Calculated properties

1. NiSi (space group Pnma), W on Si's site: LAK + defect scattering theory (remark: not checked against measurements) direction-averaged residual resistivity per atomic percent in the dilute limit 44.5 μΩ cm per at.%
2. cubic nickel monoaluminide (space group Pm-3m, #221), O substituting for Ni in an off-center position: LAK + defect scattering theory (remark: not checked against measurements) specific residual resistivity (dilute limit) 12.4 μΩ cm per at.%
3. cubic rhodium aluminide (space group Pm-3m, #221), magnesium substituting for aluminum (Mg<sub>Al</sub>): PBEsol + defect scattering theory (remark: not checked against measurements) specific residual resistivity (dilute limit) 0.703 μΩ cm per at.%
4. tetragonal molybdenum disilicide (space group I4/mmm, #139), O substituting for Mo in an off-center position: PBEsol + defect scattering theory (remark: not checked against measurements; only the initial slope, as a whole at.% may add far less) direction-averaged residual resistivity per atomic percent in the dilute limit 89.5 μΩ cm per at.%
5. Al5W (space group P6322), interstitial W: RPBE + defect scattering theory (remark: not checked against measurements; only the initial slope, as a whole at.% may add far less; a host atom left its site as it relaxed; may depend on the cell's size) direction-averaged residual resistivity per atomic percent in the dilute limit 70.1 μΩ cm per at.%
6. hexagonal palladium silicide (space group P-62m, #189), silicon-on-palladium antisite (Si<sub>Pd</sub>), the 3g Pd site: RPBE + defect scattering theory (remark: not checked against measurements; the crystal distorts easily, so it may depend on the cell; may depend on the cell's size; may not be converged with the cell's size) direction-averaged residual resistivity per atomic percent in the dilute limit 31.2 μΩ cm per at.%
7. Al8Mo3 (space group C2/m), off-center Cl on Mo's site, the 2a Mo site, cell with β = 101°: r2SCAN + defect scattering theory (remark: not checked against measurements; only the initial slope, as a whole at.% may add far less; may not be converged with the cell's size) direction-averaged residual resistivity per atomic percent in the dilute limit 4090 μΩ cm per at.%, a-axis residual resistivity per atomic percent in the dilute limit 3380 μΩ cm per at.%, specific residual resistivity along the b axis (dilute limit) 5810 μΩ cm per at.%, residual resistivity increase per at.% of defects along [001], dilute limit 3370 μΩ cm per at.%
8. TiSi2 (space group Fddd), Ir on Si's site, with a the shortest axis and c the longest: RPBE + defect scattering theory (remark: not checked against measurements) direction-averaged residual resistivity per atomic percent in the dilute limit 36.7 μΩ cm per at.%
9. RuAl (space group Pm-3m), W on Ru's site: LAK + defect scattering theory (remark: not checked against measurements) specific residual resistivity (dilute limit) 6.18 μΩ cm per at.%
10. hexagonal Zr<sub>4</sub>Al<sub>3</sub> (space group P6/mmm, #191), aluminum-on-zirconium antisite (Al<sub>Zr</sub>), the 2d Zr site: LAK + defect scattering theory (remark: not checked against measurements) direction-averaged residual resistivity per atomic percent in the dilute limit 19.3 μΩ cm per at.%
11. tetragonal Os<sub>2</sub>Al<sub>3</sub> (space group I4/mmm, #139), nitrogen at an interstitial site (N<sub>i</sub>): LAK + defect scattering theory (remark: not checked against measurements) direction-averaged residual resistivity per atomic percent in the dilute limit 52.8 μΩ cm per at.%
12. TiSi (space group Pnma), B on Si's site: RPBE + defect scattering theory (remark: not checked against measurements; only the initial slope, as a whole at.% may add far less) direction-averaged residual resistivity per atomic percent in the dilute limit 6.26 μΩ cm per at.%